Simulation summary

Compound  System  Theory  Remark  Solution energy (against bulk Sn) [eV]  Solution energy (against a free Sn atom) [eV]
tin interstitial in hydrogenated SiCN glass, 21 at.% hydrogen  defect charge +1, E_F at mid-gap, mean over cells (lowest-energy site in each)  PBEsol on r2SCAN geometries  not checked against measurements; the glass is a bond-switching model; the guest binds to a flaw of the glass in some cells; the glass settled further in some cells; charge or spin leaves the guest in some cells  2.69  -0.88